At the PET-OMat-S (machine-learned potential) level, Pb4CdS5 (I4/m) shows a volume of 25.9 Å³/atom.

At the GGA-PBEsol level, monoclinic Fe2Co3Al (P2/m) shows a volume of 11.1 Å³/atom.